Calculated properties

| Compound | Space group | System | Method | Calculated band-gap energy [eV] |
|---|---|---|---|---|
| monoclinic Sn8Cu3Au5 | C2/m, #12 | ε_biax = +1.5% in the (001) plane | DFT (PBE) | 0.00 |